Calculated properties

Within MACE-MPA-0 (machine-learned potential), Cu₃InS₆ (Cmmm, No. 65) (remark: doubtful: it relaxed to a cell whose proportions differ from the given one's by over 8%) is found to have a lowest optical phonon at the zone centre (negative if imaginary) of 34.28 cm⁻¹.

Ag₂FeCuP₂O₈ (P4̄, No. 81) was studied in r2SCAN, where its lowest optical phonon at the zone centre (negative if imaginary) equals 52.50 cm⁻¹.

MoFe3 (Pmmn) was studied in EAM (force field) (remark: doubtful: it relaxed to a cell whose proportions differ from the given one's by over 8%), where its lowest optical phonon at the zone centre (negative if imaginary) equals -61.00 cm⁻¹.

Within PBEsol, LiH (P6₃/mmc, No. 194) is found to have a lowest optical phonon at the zone centre (negative if imaginary) of 341.5 cm⁻¹.

Within MACE-MPA-0 (machine-learned potential), Ti₅MoCu₄ (P4/mmm, No. 123) is found to have a lowest optical phonon at the zone centre (negative if imaginary) of 65.22 cm⁻¹.

Ni₅Cu₂Sn (I4/mmm, No. 139) was studied in SevenNet-0 (machine-learned potential), where its lowest optical phonon at the zone centre (negative if imaginary) equals 104.3 cm⁻¹.

Within PET-OMat-S (machine-learned potential), Sc6CrIr5 (Immm) is found to have a lowest optical phonon at the zone centre (negative if imaginary) of 85.34 cm⁻¹.

Within MEAM (force field), Pd₃Al (I4/mmm, No. 139) is found to have a lowest optical phonon at the zone centre (negative if imaginary) of 122.4 cm⁻¹.

Within HSE06, MnAl₄ (I4/m, No. 87) (remark: doubtful) is found to have a lowest optical phonon at the zone centre (negative if imaginary) of 175.0 cm⁻¹.

C₁₀H₆O₆ (C2/c, No. 15) (at 1 gigapascals) was studied in PET-OMAD-S+D3(BJ) (machine-learned potential), where its lowest optical phonon at the zone centre (negative if imaginary) equals 62.39 cm⁻¹.

Within PBEsol, MnPd₅Sb (P4/mmm, No. 123) is found to have a lowest optical phonon at the zone centre (negative if imaginary) of 100.2 cm⁻¹.

Within MACE-MPA-0 (machine-learned potential), Ba₄Pd (Pm3̄m, No. 221) is found to have a lowest optical phonon at the zone centre (negative if imaginary) of 34.90 cm⁻¹.